Relaxed structures from a DFT study of As on Ga's site near the interface of HfO2 on GaAs(110)

They can include metastable forms and reference structures, such as a clean host or a free molecule. Learned potentials proposed many of the starting structures, and made any amorphous part.

A periodic cell (As97Ga95H8Hf78O156, charge +2), relaxed in HSE06:
434
Lattice="11.3358 12.0234 0 -11.3358 12.0234 0 -0.0142 0.5917 27.5038" pbc="T T T"
Ga -3.131 14.29 0.08
Ga 8.224 14.302 0.095
As -10.082 12.128 0.299
As 1.295 12.118 0.35
As -4.433 16.395 0.278
As 6.903 16.396 0.276
As 1.325 4.056 0.449
Ga -8.492 14.063 0.441
As 1.343 16.025 0.432
Ga -2.659 10.372 0.459
Ga 8.712 10.37 0.469
Ga 2.929 14.117 0.469
Ga -2.832 6.165 0.618
As -4.004 8.312 0.643
As 7.353 8.305 0.626
Ga -8.669 10.147 0.569
As 2.642 10.101 0.615
Ga -2.812 18.167 0.628
As 1.295 20.087 0.718
Ga 2.73 5.961 0.813
As 1.305 8.055 0.783
Ga 2.642 18.037 0.791
As -1.521 2.165 2.182
Ga -5.487 12.203 2.2
Ga 5.905 12.277 2.157
As -1.504 14.191 2.171
Ga 0.029 0.222 2.401
As -7.025 10.242 2.373
As 4.33 10.245 2.407
As -7.034 14.135 2.423
Ga -5.642 16.163 2.415
Ga 5.694 16.227 2.419
Ga -0.025 4.069 2.477
As -1.377 6.128 2.549
As 4.354 6.186 2.544
Ga -5.636 8.243 2.505
Ga 5.744 8.188 2.477
Ga -0.001 12.232 2.481
As 4.336 14.162 2.454
Ga -0.006 16.097 2.467
As 4.323 18.233 2.504
As -1.369 22.265 2.547
As -1.402 10.246 2.55
As -1.368 18.148 2.56
Ga -0.072 20.215 2.702
Ga -0.126 8.205 2.781
As 7.071 12.17 4.342
Ga -2.801 14.161 4.306
Ga 8.516 14.175 4.294
As 1.465 4.14 4.418
Ga -8.461 10.238 4.408
As -9.904 12.232 4.428
As -4.258 12.193 4.35
As -4.238 16.156 4.423
As 1.472 16.18 4.417
As 7.094 16.175 4.426
Ga -2.853 6.162 4.514
Ga 2.859 6.162 4.515
As -4.233 8.193 4.499
As 7.11 8.2 4.495
Ga -2.851 10.219 4.528
Ga 2.803 10.229 4.466
Ga 8.518 10.215 4.504
As 1.434 12.252 4.463
Ga -8.411 14.171 4.455
Ga 2.929 14.199 4.474
Ga -2.853 18.166 4.5
Ga 2.866 18.215 4.495
As 1.461 8.184 4.589
As 1.474 20.233 4.556
As -1.415 2.171 6.332
As -1.406 14.207 6.345
Ga 0.024 4.165 6.408
As -7.079 10.208 6.433
As 4.266 10.203 6.429
Ga -5.644 12.193 6.382
Ga 5.69 12.2 6.378
Ga 0.03 16.199 6.407
Ga 0.024 0.185 6.458
As -1.399 6.173 6.475
As 4.287 6.171 6.497
Ga -5.662 8.204 6.488
Ga 5.677 8.189 6.482
As -1.393 10.198 6.498
Ga 0.008 12.213 6.493
As -7.06 14.186 6.482
As 4.283 14.195 6.49
Ga -5.642 16.176 6.453
Ga 5.693 16.2 6.456
As -1.399 18.205 6.465
As 4.282 18.207 6.492
Ga 0.023 20.213 6.534
As -1.386 22.22 6.49
Ga 0.002 8.187 6.572
As 1.457 4.182 8.387
As -4.219 12.186 8.371
As 7.117 12.182 8.365
Ga -2.822 14.205 8.366
Ga 8.515 14.205 8.358
As 1.461 16.215 8.388
Ga -2.83 6.186 8.474
Ga 2.868 6.181 8.511
As -4.24 8.204 8.48
As 1.453 8.18 8.528
As 7.099 8.203 8.473
Ga -8.498 10.212 8.453
Ga -2.795 10.189 8.519
Ga 2.832 10.21 8.457
Ga 8.547 10.186 8.506
As -9.927 12.202 8.492
As 1.413 12.205 8.505
Ga -8.49 14.183 8.482
Ga 2.846 14.192 8.489
As -4.243 16.202 8.459
As 7.092 16.202 8.46
Ga -2.824 18.207 8.466
Ga 2.87 18.216 8.509
As 1.449 20.208 8.515
As -1.359 2.206 10.332
Ga -5.662 12.191 10.349
Ga 5.675 12.193 10.345
As -1.356 14.232 10.338
Ga 0.062 4.201 10.375
Ga 0.064 16.227 10.376
As -1.403 6.176 10.458
As 4.263 6.209 10.53
Ga 0.052 8.144 10.546
Ga -5.689 8.238 10.465
Ga 5.648 8.234 10.459
As -7.137 10.222 10.475
As -1.338 10.163 10.518
As 4.204 10.22 10.472
As -7.096 14.179 10.491
As 4.241 14.18 10.493
Ga -5.708 16.199 10.45
Ga 5.627 16.203 10.451
As -1.404 18.2 10.456
As 4.262 18.236 10.532
Ga 0.055 20.167 10.536
As -1.338 22.185 10.511
Ga 0.021 24.232 10.549
Ga 0.02 12.21 10.56
As -4.05 12.189 12.204
As 7.286 12.188 12.201
Ga 8.495 14.307 12.25
As 1.525 4.173 12.335
Ga -2.842 14.308 12.255
As 1.526 16.198 12.336
Ga -2.953 6.218 12.363
As -4.31 16.222 12.445
As 7.028 16.221 12.444
Ga -2.953 18.24 12.362
As -4.311 8.235 12.464
As 7.025 8.233 12.458
Ga -2.767 10.123 12.506
Ga 8.57 10.122 12.5
Ga -8.601 10.212 12.5
Ga 2.737 10.212 12.501
As 1.458 8.117 12.575
As -9.974 12.234 12.644
As 1.366 12.234 12.649
Ga -8.432 14.155 12.589
Ga 2.907 14.157 12.593
As 1.454 20.141 12.573
Ga 2.97 6.146 12.658
Ga 2.97 18.172 12.661
Ga -5.658 12.106 13.926
Ga 5.683 12.106 13.93
As -1.322 2.345 14.2
Ga -0.01 4.501 14.154
As -1.319 14.37 14.203
Ga -0.009 16.529 14.155
As -1.663 6.248 14.407
Ga -0.155 8.202 14.42
As -7.177 10.24 14.41
As 4.163 10.24 14.409
As -1.665 18.272 14.408
Ga -0.158 20.228 14.42
Ga -5.69 8.256 14.517
Ga 5.645 8.251 14.512
Ga -5.649 16.19 14.533
Ga 5.694 16.189 14.533
Ga -0.212 12.238 14.63
Ga 11.122 12.238 14.628
As -6.989 14.088 14.562
As 4.352 14.088 14.564
As -1.539 10.2 14.682
As -1.544 22.226 14.68
As 4.291 6.191 14.759
As 4.299 18.213 14.759
H -2.366 14.425 15.296
H 8.966 14.428 15.291
O 1.146 5.052 15.445
O 1.154 17.085 15.437
O -4.863 11.696 15.599
O 6.474 11.696 15.605
H -4.735 8.48 15.738
H 6.605 8.471 15.729
O -4.328 16.165 15.97
O 7.017 16.161 15.967
O 0.404 8.028 16.315
O 0.401 20.056 16.315
O 0.08 0.749 16.514
O 0.081 12.771 16.514
Hf -6.969 11.957 16.61
Hf 4.369 11.957 16.612
Hf -3.009 5.623 16.733
Hf -3.017 17.649 16.733
Hf 1.572 6.269 16.82
Hf 1.57 18.297 16.82
O -2.673 7.901 17.214
O -2.68 19.928 17.214
O -2.277 3.828 17.311
Hf -1.099 9.075 17.324
O -2.287 15.851 17.31
Hf -1.104 21.101 17.325
O -4.799 6.312 17.444
Hf -4.112 11.621 17.38
Hf 7.226 11.624 17.387
O -4.809 18.342 17.446
O -8.604 10.784 17.479
O 2.734 10.784 17.481
O -8.255 13.243 17.468
O -5.474 13.234 17.467
O 3.082 13.243 17.468
O 5.859 13.233 17.474
Hf -0.946 2.345 17.639
O 3.242 7.509 17.64
Hf -0.948 14.371 17.639
Hf -4.412 14.904 17.628
Hf 6.924 14.904 17.628
O 3.242 19.535 17.632
O 2.898 4.935 17.704
O -2.796 13.341 17.71
O 8.536 13.344 17.706
O 2.895 16.963 17.707
O -5.968 10.535 17.773
O 5.367 10.532 17.777
O -2.369 10.66 17.81
O 8.967 10.664 17.817
O -6.238 15.826 17.884
O 5.096 15.825 17.87
Hf 4.635 5.96 18.018
Hf 4.638 17.986 18.006
O 0.257 5.569 18.068
Hf -10.036 12.225 18.058
Hf 1.302 12.227 18.056
O 0.246 17.591 18.055
O 1.082 2.487 18.209
O 1.082 14.509 18.206
Hf -8.129 15.068 18.386
Hf 3.208 15.072 18.381
Hf -7.637 9.324 18.468
Hf 3.704 9.324 18.467
O -2.608 5.966 18.74
O 0.051 10.449 18.673
O -2.617 17.99 18.739
O 0.049 22.475 18.678
Hf -3.905 7.581 18.925
Hf -3.91 19.605 18.926
O -0.516 0.967 19.133
O -0.7 7.962 19.06
O -0.512 12.988 19.131
O -0.709 19.988 19.056
O -6.055 7.772 19.233
O 5.275 7.773 19.247
O -4.078 11.8 19.487
O 7.258 11.801 19.497
Hf -0.786 5.95 19.645
Hf -2.005 11.723 19.573
Hf 9.334 11.723 19.585
Hf -0.787 17.979 19.638
O -0.914 3.488 19.682
O -4.183 15.261 19.668
O 7.157 15.261 19.666
O -0.918 15.508 19.671
O 2.149 9.101 19.868
O -3.657 9.279 19.897
O 7.67 9.281 19.892
O 2.149 21.125 19.861
O -9.4 12.725 19.986
O 1.937 12.721 19.99
O -6.45 17.278 20.007
O 4.897 17.273 19.991
O 2.249 3.776 20.054
O -6.999 14.185 20.054
O 4.341 14.186 20.053
O 2.251 15.79 20.051
O -7.132 10.383 20.213
O 4.206 10.367 20.218
Hf 0.721 2.432 20.43
Hf 0.157 9.191 20.364
Hf 0.719 14.456 20.426
Hf 0.157 21.208 20.368
Hf -5.059 10.496 20.641
Hf 6.275 10.496 20.646
O -4.088 6.82 20.823
O -4.092 18.854 20.83
Hf -2.557 3.406 20.928
Hf -2.558 15.435 20.921
O -2.397 13.295 20.968
O 8.938 13.291 20.977
Hf -5.813 15.497 20.97
Hf 5.527 15.502 20.968
O 0.668 18.417 21.045
O 0.668 6.382 21.068
O -1.222 10.624 21.074
O -1.224 22.644 21.084
O -1.933 5.299 21.237
Hf -7.84 12.621 21.237
Hf 3.491 12.651 21.247
O -1.933 17.324 21.225
Hf 5.259 18.855 21.241
Hf 5.256 6.836 21.253
O 3.285 7.095 21.491
O 3.288 19.107 21.453
Hf 2.276 5.165 21.577
O -5.908 12.117 21.616
O 5.413 12.107 21.625
Hf 2.272 17.203 21.554
O -1.279 8.062 21.677
Hf -8.22 9.179 21.735
Hf 3.111 9.187 21.728
O -1.284 20.084 21.68
O -6.053 8.846 21.881
O 5.266 8.853 21.914
O 0.162 1.294 22.079
O 0.918 3.696 22.13
O 0.163 13.329 22.087
O 0.891 15.739 22.11
O -4.117 16.362 22.119
O 7.212 16.355 22.12
O 1.135 8.938 22.236
O 1.136 20.957 22.227
O -3.804 10.862 22.342
O -7.236 16.292 22.263
O 4.099 16.298 22.251
O 7.501 10.833 22.365
Hf -3.17 6.262 22.577
O -8.275 11.07 22.562
O 3.053 11.086 22.569
O -8.439 13.881 22.603
O 2.867 13.91 22.597
Hf -3.161 18.286 22.574
Hf -2.151 9.589 22.715
O -5.405 14.348 22.719
O 5.916 14.341 22.72
Hf -2.138 21.611 22.738
Hf -1.67 12.94 22.847
O -2.026 2.998 22.859
Hf 9.668 12.936 22.865
O -2.015 15.022 22.852
Hf 0.196 7.251 23.037
Hf 0.199 19.281 23.049
O -5.464 6.518 23.171
O -5.464 18.549 23.18
O -3.59 8.274 23.328
O 1.775 5.912 23.401
Hf -5.074 12.277 23.405
Hf 6.249 12.267 23.413
O 1.779 17.927 23.375
O -3.581 20.291 23.354
O -1.353 6.082 23.629
O -1.35 18.092 23.614
Hf 0.971 2.383 23.734
Hf 0.945 14.469 23.731
O -1.287 11.15 23.775
O -1.31 23.177 23.796
Hf -5.531 8.655 23.907
Hf 5.839 8.67 23.917
O -7.804 8.856 23.951
O 3.513 8.952 24.022
O -3.418 13.166 24.039
O 7.902 13.162 24.04
Hf -7.108 15.053 23.971
Hf 4.213 15.064 23.958
Hf -3.744 15.209 23.998
Hf 7.582 15.204 24.001
O -1.084 8.623 24.178
O -1.077 20.633 24.177
O -5.789 10.608 24.306
O 5.541 10.611 24.365
O -3.531 5.319 24.475
Hf 3.406 11.344 24.544
O -6.738 12.974 24.494
O 4.554 12.952 24.466
O -3.527 17.347 24.474
O -0.609 1.447 24.609
Hf -7.908 11.369 24.552
O -0.606 13.473 24.617
O -9.614 12.422 24.664
O 1.725 12.4 24.698
O 2.423 3.207 24.845
O 3.999 5.036 24.794
O 3.999 17.064 24.781
O 0.179 4.238 24.914
O 2.418 15.238 24.852
O 0.18 16.262 24.891
O -5.413 15.569 25.016
O 5.909 15.56 25.017
O 0.886 7.303 25.19
Hf -5.525 17.711 25.174
Hf 5.81 17.71 25.177
O 0.883 19.302 25.165
Hf 2.02 5.215 25.285
Hf 2.03 17.284 25.274
O 0.957 21.892 25.344
Hf -1.531 5.093 25.37
O 0.973 9.873 25.397
Hf -0.053 11.663 25.356
Hf -1.529 17.12 25.362
Hf -0.031 23.691 25.391
O -5.647 7.622 25.554
O 5.657 7.628 25.553
Hf 2.526 8.489 25.675
Hf 2.549 20.563 25.67
O -2.525 3.377 25.784
O -2.521 15.401 25.78
Hf -0.626 8.586 26.057
Hf -0.598 20.594 26.076
O -7.92 10.312 26.314
O 3.11 6.753 26.441
O 3.106 18.788 26.419
O 3.377 10.322 26.489
O -1.588 6.793 26.566
O -1.331 10.444 26.589
O -1.591 18.799 26.567
O -1.327 22.451 26.596
H 3.92 14.573 26.785
H -7.445 14.661 26.791
H -4.914 8.844 26.949
H 6.433 8.817 26.938
As -4.31 12.729 27.496
As 7.052 12.729 27.47

A periodic cell (As97Ga95H8Hf78O156, charge +1, net moment 1 μB), relaxed in HSE06:
434
Lattice="11.3358 12.0234 0 -11.3358 12.0234 0 -0.0142 0.5917 27.5038" pbc="T T T"
As -4.292 12.14 0
As 7.038 12.143 0.006
Ga -3.142 14.301 0.086
Ga 8.211 14.306 0.107
As -10.087 12.148 0.301
As -4.446 16.403 0.281
As 6.9 16.405 0.288
As 1.343 4.104 0.444
As 1.256 12.107 0.449
Ga -8.503 14.097 0.438
As 1.33 16.042 0.443
Ga -2.65 10.372 0.472
Ga 8.691 10.374 0.476
Ga 2.87 14.088 0.505
Ga -2.827 6.172 0.626
Ga -8.68 10.161 0.568
Ga -2.842 18.191 0.629
As -4.005 8.319 0.653
As 7.307 8.327 0.652
As 1.285 20.101 0.719
Ga 2.709 6.066 0.769
As 1.326 8.147 0.772
As 2.686 10.18 0.78
Ga 2.629 18.049 0.795
As -1.519 2.187 2.187
Ga -5.494 12.219 2.202
Ga 5.877 12.275 2.211
As -1.536 14.221 2.198
Ga 0.021 0.236 2.401
As -7.033 10.255 2.372
As -7.042 14.154 2.422
Ga -5.665 16.195 2.414
Ga 5.68 16.234 2.424
Ga -0.02 4.096 2.462
As 4.331 6.216 2.528
Ga 5.709 8.229 2.526
Ga -5.642 8.255 2.506
Ga -0.046 12.263 2.538
As 4.317 14.176 2.469
Ga -0.026 16.12 2.469
As 4.314 18.246 2.506
As -1.373 6.153 2.558
As -1.409 10.253 2.573
As 4.302 10.285 2.597
As -1.389 18.172 2.56
As -1.379 22.28 2.551
Ga -0.083 20.231 2.703
Ga -0.096 8.227 2.754
Ga -2.828 14.187 4.323
Ga 8.522 14.196 4.303
As 1.461 4.159 4.417
Ga -8.468 10.251 4.407
As -9.909 12.246 4.43
As -4.268 12.206 4.358
As 7.08 12.197 4.372
As -4.26 16.183 4.429
As 1.457 16.196 4.422
As 7.089 16.19 4.431
Ga -2.855 6.176 4.514
Ga 2.856 6.183 4.509
As -4.243 8.202 4.506
As 7.106 8.216 4.52
Ga -2.863 10.228 4.536
Ga 8.512 10.231 4.514
As 1.415 12.272 4.505
Ga -8.418 14.189 4.453
Ga 2.917 14.214 4.487
Ga -2.862 18.185 4.51
Ga 2.857 18.225 4.495
As 1.447 8.196 4.606
Ga 2.779 10.247 4.583
As 1.466 20.245 4.558
As -1.412 2.187 6.343
Ga 0.025 4.18 6.409
As -7.086 10.217 6.434
Ga -5.653 12.205 6.385
Ga 5.691 12.216 6.4
As -1.423 14.224 6.358
Ga 0.022 16.211 6.413
Ga 0.023 0.198 6.46
As -1.408 6.182 6.483
As 4.277 6.189 6.502
Ga -5.67 8.212 6.492
Ga 5.676 8.202 6.505
As -1.402 10.209 6.508
As 4.268 10.218 6.509
Ga -0.009 12.231 6.52
As -7.068 14.199 6.484
As 4.278 14.208 6.503
Ga -5.654 16.195 6.459
Ga 5.69 16.21 6.46
As -1.403 18.217 6.471
As 4.275 18.215 6.494
Ga 0.019 20.225 6.537
As -1.387 22.233 6.498
Ga -0.008 8.194 6.58
As 1.456 4.195 8.391
As -4.227 12.194 8.375
As 7.119 12.194 8.382
Ga -2.833 14.216 8.376
Ga 8.516 14.216 8.366
As 1.455 16.221 8.393
Ga -2.836 6.193 8.48
Ga 2.864 6.195 8.518
As -4.246 8.211 8.484
As 1.443 8.19 8.541
As 7.099 8.211 8.492
Ga -8.502 10.22 8.454
Ga -2.802 10.196 8.525
Ga 2.825 10.219 8.508
Ga 8.547 10.196 8.513
As -9.929 12.212 8.496
As 1.405 12.215 8.528
Ga -8.494 14.194 8.484
Ga 2.841 14.2 8.499
As -4.252 16.215 8.463
As 7.088 16.209 8.467
Ga -2.827 18.216 8.472
Ga 2.865 18.222 8.51
As 1.446 20.215 8.518
As -1.359 2.214 10.34
As -1.362 14.236 10.344
Ga 0.062 4.209 10.378
Ga -5.666 12.197 10.352
Ga 5.676 12.199 10.359
Ga 0.061 16.23 10.379
As -1.409 6.18 10.465
As 4.26 6.217 10.539
Ga -5.693 8.243 10.468
Ga 5.648 8.24 10.476
As -7.14 10.227 10.476
As -1.344 10.167 10.526
As 4.204 10.227 10.509
As -7.099 14.186 10.492
As 4.239 14.184 10.503
Ga -5.713 16.207 10.453
Ga 5.624 16.207 10.457
As -1.403 18.204 10.459
As 4.26 18.24 10.531
Ga 0.053 20.173 10.537
As -1.338 22.192 10.517
Ga 0.047 8.147 10.557
Ga 0.013 12.216 10.575
Ga 0.021 24.239 10.552
As -4.054 12.191 12.206
As 7.287 12.193 12.212
As 1.526 4.175 12.337
Ga -2.844 14.308 12.259
Ga 8.495 14.312 12.257
As 1.526 16.198 12.335
Ga -2.958 6.219 12.369
As -4.308 16.223 12.442
As 7.024 16.223 12.45
Ga -2.951 18.241 12.363
As -4.316 8.236 12.468
As 7.03 8.236 12.47
Ga -2.772 10.125 12.512
Ga 8.573 10.126 12.506
Ga -8.603 10.215 12.5
Ga 2.73 10.212 12.524
As 1.454 8.117 12.586
As -9.973 12.238 12.646
Ga -8.429 14.157 12.592
Ga 2.904 14.158 12.6
As 1.455 20.143 12.57
Ga 2.971 6.146 12.67
As 1.361 12.236 12.662
Ga 2.969 18.172 12.658
Ga -5.659 12.104 13.931
Ga 5.678 12.106 13.935
As -1.318 2.348 14.203
Ga -0.008 4.505 14.156
As -1.322 14.368 14.204
Ga -0.007 16.522 14.154
As -1.666 6.246 14.411
Ga -0.161 8.201 14.426
As -7.179 10.238 14.41
As 4.165 10.235 14.421
As -1.657 18.27 14.402
Ga -0.153 20.225 14.419
Ga -5.696 8.252 14.52
Ga 5.652 8.251 14.523
Ga -5.636 16.18 14.531
Ga 5.686 16.188 14.538
Ga -0.218 12.235 14.637
Ga 11.124 12.238 14.63
As -6.988 14.086 14.564
As 4.346 14.087 14.572
As -1.546 10.199 14.685
As -1.538 22.224 14.68
As 4.309 6.182 14.761
As 4.289 18.212 14.757
H -2.368 14.433 15.296
H 8.971 14.432 15.296
O 1.16 5.062 15.433
O 1.154 17.074 15.438
O -4.861 11.686 15.598
O 6.475 11.69 15.602
H -4.74 8.472 15.739
H 6.604 8.479 15.744
O -4.307 16.143 15.953
O 7.01 16.158 15.968
O 0.401 8.026 16.316
O 0.408 20.05 16.31
O 0.082 0.742 16.51
O 0.081 12.76 16.515
Hf -6.967 11.946 16.616
Hf 4.374 11.947 16.622
Hf -3.016 5.622 16.735
Hf -3 17.634 16.725
Hf 1.569 6.266 16.825
Hf 1.574 18.288 16.82
O -2.679 7.898 17.212
O -2.667 19.924 17.201
O -2.281 3.826 17.31
Hf -1.101 9.07 17.329
O -2.275 15.839 17.311
Hf -1.094 21.098 17.325
O -4.808 6.31 17.443
Hf -4.108 11.613 17.381
Hf 7.237 11.619 17.381
O -4.793 18.32 17.417
O -8.598 10.774 17.481
O 2.735 10.772 17.476
O -8.258 13.234 17.462
O -5.476 13.22 17.468
O 3.082 13.229 17.476
O 5.861 13.226 17.471
Hf -0.947 2.342 17.64
O 3.24 7.502 17.611
Hf -0.946 14.357 17.646
Hf -4.411 14.891 17.618
Hf 6.925 14.897 17.627
O 3.242 19.524 17.637
O 2.893 4.932 17.71
O -2.801 13.332 17.693
O 8.533 13.344 17.687
O 2.897 16.951 17.704
O -5.965 10.522 17.774
O 5.373 10.527 17.779
O -2.367 10.654 17.818
O 8.985 10.668 17.81
O -6.244 15.807 17.837
O 5.095 15.814 17.881
Hf 4.643 5.949 17.986
Hf 4.636 17.974 18.018
O 0.241 5.556 18.052
Hf -10.037 12.214 18.056
Hf 1.299 12.211 18.06
O 0.252 17.582 18.055
O 1.08 2.478 18.204
O 1.081 14.492 18.211
Hf -8.127 15.059 18.378
Hf 3.203 15.059 18.386
Hf -7.631 9.313 18.473
Hf 3.7 9.307 18.46
O -2.62 5.962 18.738
O 0.057 10.435 18.669
O -2.604 17.984 18.724
O 0.07 22.46 18.668
Hf -3.911 7.58 18.925
Hf -3.909 19.596 18.904
O -0.521 0.954 19.125
O -0.709 7.952 19.056
O -0.52 12.971 19.133
O -0.698 19.98 19.052
O 5.282 7.75 19.199
O -6.058 7.767 19.236
O -4.08 11.798 19.488
O 7.263 11.802 19.48
Hf -0.792 5.939 19.638
Hf -2.009 11.709 19.589
Hf 9.329 11.714 19.594
Hf -0.783 17.973 19.637
O -0.919 3.478 19.675
O -4.176 15.242 19.656
O 7.155 15.247 19.666
O -0.91 15.493 19.679
O 2.147 9.075 19.841
O -3.659 9.28 19.894
O 7.674 9.281 19.854
O 2.158 21.11 19.865
O 2.251 3.758 20.048
O -9.402 12.715 19.983
O 1.923 12.706 19.994
O -6.997 14.174 20.04
O 2.242 15.785 20.049
O -6.395 17.241 19.959
O 4.896 17.266 19.998
O 4.322 14.17 20.054
O -7.13 10.379 20.215
O 4.191 10.385 20.208
Hf 0.718 2.422 20.43
Hf 0.163 9.171 20.363
Hf 0.72 14.439 20.441
Hf 0.167 21.199 20.365
Hf -5.061 10.495 20.646
Hf 6.278 10.484 20.628
O -4.089 6.822 20.821
O -4.08 18.838 20.799
Hf -2.56 3.404 20.93
Hf -2.557 15.427 20.921
O -2.394 13.285 20.974
O 8.944 13.289 20.973
Hf -5.805 15.48 20.958
Hf 5.522 15.479 20.962
O 0.654 6.371 21.053
O -1.212 10.61 21.077
O 0.671 18.396 21.051
O -1.204 22.635 21.076
O -1.937 5.295 21.226
Hf 5.27 6.794 21.223
Hf -7.844 12.62 21.238
Hf 3.497 12.582 21.228
O -1.93 17.316 21.218
Hf 5.26 18.847 21.249
O 3.29 7.04 21.355
O 3.29 19.098 21.462
Hf 2.272 5.164 21.554
O -5.912 12.117 21.616
O 5.432 12.121 21.59
Hf 2.275 17.188 21.563
O -1.287 8.053 21.676
Hf 3.13 9.13 21.714
Hf -8.216 9.173 21.741
O -1.275 20.077 21.672
O 5.309 8.818 21.813
O -6.054 8.842 21.882
O 0.169 1.288 22.082
O 0.903 3.691 22.116
O 0.167 13.315 22.108
O 0.939 15.697 22.133
O -4.114 16.354 22.107
O 7.217 16.366 22.118
O 1.143 8.908 22.221
O -7.225 16.301 22.24
O 4.098 16.276 22.249
O 1.139 20.948 22.227
O -3.804 10.865 22.342
O 7.556 10.873 22.306
Hf -3.169 6.26 22.575
O 3.062 11.023 22.576
O -8.278 11.069 22.564
O 2.937 13.811 22.644
O -8.437 13.89 22.595
Hf -3.162 18.292 22.562
Hf -2.152 9.581 22.72
O -5.402 14.345 22.717
O 5.953 14.348 22.705
Hf -2.137 21.606 22.725
O -2.019 2.996 22.854
Hf -1.673 12.933 22.862
Hf 9.674 12.927 22.863
O -2.015 15.018 22.851
Hf 0.187 7.235 23.038
Hf 0.198 19.274 23.051
O -5.467 6.516 23.176
O -5.452 18.522 23.15
O -3.602 8.274 23.321
O -3.597 20.296 23.29
O 1.783 5.906 23.373
Hf -5.078 12.281 23.407
Hf 6.286 12.28 23.373
O 1.776 17.922 23.382
O -1.356 6.058 23.617
O -1.348 18.084 23.61
Hf 0.963 2.405 23.735
O 3.572 8.567 23.781
O -1.294 11.143 23.785
Hf 0.947 14.433 23.773
O -1.303 23.171 23.795
Hf 5.784 8.639 23.866
Hf -5.535 8.658 23.911
O -7.808 8.849 23.952
O -3.424 13.168 24.045
Hf -7.11 15.069 23.961
Hf 4.238 15.068 23.965
Hf -3.745 15.213 23.994
Hf 7.599 15.209 24.006
O 7.926 13.166 24.052
O -1.111 8.604 24.177
O 5.515 10.602 24.186
O -1.091 20.624 24.175
O -5.796 10.611 24.306
O -3.523 5.327 24.481
Hf 3.429 11.512 24.515
O -6.743 12.983 24.492
O 4.689 13.03 24.538
O -3.521 17.346 24.465
O -0.611 1.451 24.607
Hf -7.914 11.382 24.553
O -0.636 13.466 24.635
O -9.618 12.429 24.671
O 1.69 12.475 24.73
O 2.425 3.226 24.833
O 4.004 5.052 24.791
O 2.436 15.246 24.844
O 4.007 17.074 24.788
O 0.186 4.24 24.906
O 0.182 16.25 24.907
O -5.414 15.57 25.009
O 5.927 15.579 25.016
O 0.852 7.271 25.162
Hf -5.515 17.718 25.17
Hf 5.819 17.717 25.184
O 0.874 19.304 25.167
Hf 2.026 5.255 25.276
O 0.941 9.862 25.324
Hf 2.033 17.279 25.279
O 0.944 21.894 25.342
Hf -1.52 5.098 25.376
Hf -0.063 11.648 25.377
Hf -1.527 17.123 25.365
Hf -0.037 23.697 25.393
O 5.736 7.63 25.535
Hf 2.582 8.537 25.5
O -5.641 7.631 25.56
Hf 2.537 20.568 25.669
O -2.519 3.385 25.798
O -2.526 15.411 25.787
Hf -0.597 8.574 26.049
O 3.497 10.219 26.005
Hf -0.613 20.6 26.074
O -7.932 10.319 26.312
O 3.108 6.822 26.406
O 3.097 18.797 26.423
O -1.589 6.79 26.577
O -1.328 10.434 26.6
O -1.612 18.81 26.568
O -1.342 22.456 26.598
H 3.858 14.545 26.817
H -7.451 14.673 26.793
H 6.386 8.85 26.966
H -4.914 8.859 26.958
